DFT results

r2SCAN meta-GGA predicts that a (110)-oriented surface of NiVGe (space group Pnma, #62) (4.6 Å slab) has a work function of 4.63 eV.